Calculated properties

Si(100)-(2×1), with one H on each dimer atom, reaction Si-H* + SiMe3Cl → Si-Cl* + SiHMe3 (ligand's swap with surface hydrogen), 1.18 nm² cell; ωB97M-V//r2SCAN+rVV10 with a CCSD(T) cluster correction (remark: not checked against measurements); adsorption energy before reaction (negative if bound) -0.38 eV; reaction energy (from the separated reactants to the separated products) 0.22 eV; reaction energy (from the separated reactants to the adsorbed products, before desorption) -0.13 eV; desorption energy of the gaseous product 0.35 eV
α-cristobalite SiO2(101) at a surface fluorine density of 4.9 nm⁻², ligand transfer F* + Hhfac → hfac* + HF, which hands hfac to a top Si atom (originally bonded to 3 O and 1 F), 1.63 nm² supercell; RPBE//r2SCAN+rVV10 (remark: not checked against measurements); adsorption energy before reaction (negative if bound) 0.32 eV; reaction energy (from the separated reactants to the separated products) 1.51 eV; reaction energy (from the separated reactants to the adsorbed products, before desorption) 1.99 eV; desorption energy of the gaseous product -0.48 eV; reaction energy (from the separated reactants to the separated products, in the surface's lowest form found) 1.35 eV
slab of Ge(110) whose top-layer atoms are each capped with one H, etch step (*Ge)(*GeH)2GeH + H2(g) → (*Ge)(*GeH)GeH2 + *GeH2 (H2 breaking the Ge-Ge chain bond), cell area 1.36 nm²; RPBE//r2SCAN+rVV10 (remark: not checked against measurements); adsorption energy before reaction (negative if bound) 0.01 eV; reaction energy (from the separated reactants to the product) 1.27 eV
β-Si3N4(0001) slab capped with 6.0 NH2/nm² and 6.0 NH/nm², etch step (*N)2(*NH)Si(SH) + H2O(g) → (*N)2(*NH)Si(OH) + H2S(g) (H2O replacing SH), cell area 1.50 nm²; HSE06-D3(BJ)//r2SCAN+rVV10 with a CCSD(T) cluster correction (remark: not checked against measurements); adsorption energy before reaction (negative if bound) -0.37 eV; reaction energy (from the separated reactants to the separated products) -0.63 eV; reaction energy (from the separated reactants to the adsorbed products, before desorption) -1.00 eV; desorption energy of the gaseous product 0.37 eV